DFT results

DFT-LDA run on Sr and Sn co-doped wurtzite GaN (16.7% and 16.7% of cation sites, respectively), fully relaxed Ga32Sr8Sn8N48 supercell, one special quasi-random structure (remark: not checked against measurements; the gap is narrow, which makes responses unsure; linear only in small strains) finished: c-axis longitudinal speed of sound under open-circuit conditions = 6.39 km/s
r2SCAN+rVV10 run on wurtzite ZnS with Ca on 4.17% of the cation sites, stress-free, one quasi-random Zn46Ca2S48 cell (remark: not checked against measurements) finished: c-axis longitudinal speed of sound under open-circuit conditions = 5.82 km/s
HSE run on wurtzite Zn0.67Mg0.33O doped with 16.7% Sr on the cation sites, fully relaxed Zn24Mg16Sr8O48 supercell, one special quasi-random structure (remark: not checked against measurements) finished: c-axis longitudinal speed of sound under open-circuit conditions = 6.26 km/s